Within PBE, KLaNb2Se6 (P4/mmm) is found to have a computed band gap of 0.00 eV.